Simulation summary

crystal; space group; case; theory; remark; result
beta-Ga2O3; C2/m, no. 12; H(i)–Li(Ga), -1 charge state, on the gallium site with 4 oxygen neighbors between 1.84 and 1.87 Å; r2SCAN; such values missed their lab check, which had only other elements; "initial-state Ga 2p BE shift vs. pristine bulk (one atom at 2.9 Å from the defect center, lower-valued of 2 distinct environments there) -0.41 eV; mean Ga 2p BE shift vs. defect-free bulk in the initial-state approximation (2 atoms 2.9 Å from the defect centre, higher-valued of 2 groups at this distance) -0.09 eV; Ga 2p binding-energy shift from the defect-free crystal in the initial-state approximation (average of 2 atoms 3.1 Å from the defect center) -0.70 eV; Ga 2p binding-energy shift from the defect-free crystal in the initial-state approximation (average of 2 atoms 3.6 Å from the defect center) -0.15 eV; Ga 2p binding-energy shift from the defect-free crystal in the initial-state approximation (average of 2 atoms 4.0 Å from the defect center) -0.61 eV"
GaN; -; Zn(Ga)–F(N), net charge -1 e; r2SCAN; such values missed their lab check, which had only other elements; "initial-state Ga 2p core-level shift ΔEB with respect to the perfect crystal for the atom at 2.3 Å from the defect centre -0.26 eV; initial-state Ga 2p BE shift vs. pristine bulk (one atom at 2.5 Å from the defect center, lower-valued of 2 distinct environments there) -0.63 eV; initial-state Ga 2p core-level shift (CLS, binding-energy scale) from pristine bulk for one atom in the shell 2.5 Å from the defect center, higher in value of the shell's 2 site classes 0.11 eV; initial-state Ga 2p core-level shift ΔEB with respect to the perfect crystal for the atom at 3.1 Å from the defect centre -0.43 eV; initial-state Ga 2p core-level shift ΔEB with respect to the perfect crystal for the atom at 3.3 Å from the defect centre -0.51 eV; initial-state Ga 2p core-level shift ΔEB with respect to the perfect crystal for the atom at 3.6 Å from the defect centre -0.28 eV"
AsGa; -; V(As)–N(As), net charge +3 e; r2SCAN; "such values missed their lab check, which had only other elements; one k-point can split like atoms by about 0.3 eV"; "initial-state Ga 2p core-level shift ΔEB with respect to the perfect crystal for the atom at 1.6 Å from the defect centre 1.60 eV; Ga 2p binding-energy shift from the defect-free crystal in the initial-state approximation (average of 2 atoms 2.9 Å from the defect center) 1.13 eV; Ga 2p binding-energy shift from the defect-free crystal in the initial-state approximation (average of 2 atoms 3.6 Å from the defect center) 1.22 eV; initial-state Ga 2p core-level shift ΔEB with respect to the perfect crystal for the atom at 4.0 Å from the defect centre 0.92 eV; initial-state Ga 2p core-level shift ΔEB with respect to the perfect crystal for the atom at 4.8 Å from the defect centre 1.20 eV"